formula; symmetry; system; functional; net magnetization [μB per atom]
TaGdBa₂O₆; I4/m; -; PBE+U; 0.7
CuCo; Pm-3m; -; DFT (PBE); 0.7
V₂TiLiO₆; Cm; -1.6% (100) biaxial strain; PBE+U; 0.3
VO₂(R); -; ε_[100] = +2%, uniaxial; DFT (LDA); 0.3
TiFe₂PbO₆; R3; fixed BaFe₂TiO₆ cell; PBE+U; 0.0
HgFe₁₂Mg₁₆; Cm; -; DFT (PBE); 0.4
Co₂YKO₆; P4/mmm; -; DFT (PBEsol); 0.4
WCoCd₂O₆; P2₁/c; -; DFT (r2SCAN); 0.3